Computed values

Calculations on intermetallic TiRhZn2 (space group Pmmn, no. 59) with DFT-r2SCAN yield an absorption of a small sphere in water (400 to 700 nm) of 14 μm²/μm³ and an absorption of a small sphere in water (700 to 1350 nm) of 3.5 μm²/μm³.
Calculations on intermetallic Ca3Rh (space group Pnma, no. 62) with DFT-r2SCAN yield an absorption of a small sphere in water (400 to 700 nm) of 30 μm²/μm³ and an absorption of a small sphere in water (700 to 1350 nm) of 7.8 μm²/μm³.
With DFT-r2SCAN, we obtain for LaCuAl6 (space group P4/mmm) an absorption of a small sphere in water (400 to 700 nm) of 9.3 μm²/μm³ and an absorption of a small sphere in water (700 to 1350 nm) of 4.4 μm²/μm³.
With DFT-r2SCAN, we obtain for intermetallic AmZn5 (space group P6/mmm, no. 191) an absorption of a small sphere in water (400 to 700 nm) of 12 μm²/μm³ and an absorption of a small sphere in water (700 to 1350 nm) of 5.2 μm²/μm³.